compound  system  method  remark  2D ferroelectric polarization (half the magnitude of the out-of-plane dipole change per area on switching) [pC/m]  layer-layer binding energy in the AbA BaB registry [meV/Å²]  sliding energy barrier from AbA BaB stacking [meV per unit cell]  areal energy barrier for lateral sliding out of the AbA BaB stacking order [meV/Å²]  energy barrier for sliding out of the AbA CbC configuration [meV per unit cell]  max. interlayer shear stress (initial stacking AbA BaB) [MPa]
bilayer of WSSe (Se-W-S from the bottom) on MoSSe (Se-Mo-S from the bottom) sliding from AbA BaB to AbA CbC stacking  stacking listed bottom to top, anions in uppercase, layers strained to a common in-plane lattice constant  r2SCAN+rVV10  not checked against measurements  0.061  22.05  23.42  2.582  4.64  562